| Crystal | Symmetry | Case | Method | Incompressibility [GPa] |
|---|---|---|---|---|
| cubic CoIn<sub>2</sub> | No. 225 | lattice parameters set to PdIn<sub>2</sub> values | PET-OMat-S (machine-learned potential) | 42 |
| orthorhombic Zr<sub>2</sub>BC | No. 63 | - | r2SCAN | 200 |